Simulation summary

a single O vacancy in the near-interface region of an amorphous SiO2/(-201)-oriented β-Ga2O3 structure (1.2 Å into the β-Ga2O3 from interface 2, at a site bonded to 3 Ga + 1 Si) was studied in HISS (remark: one site in one model; shallow levels aren't counted), where its stable charge with the Fermi level at the VBM of β-Ga2O3 equals 2 e and its stable charge state q for EF at conduction-band minimum of β-Ga2O3 equals 0.00 e.